Crystal; Case; Theory; Mixing energy relative to isostructural Bi3SbTe6 and Bi3SbSe6 sheets [meV/atom]
Bi3SbTe4Se2; sheet; DFT-LDA; 18.55